{"compound": "IrOI → IrI + O (gas phase)", "method": "CCSD(T)//ωB97X-D3(BJ)", "remark": "not checked against measurements; some of this molecule's thresholds have a large triples correction; a ground state's spin is unsure", "bond dissociation energy (BDE) at 0 K [eV]": 5.05}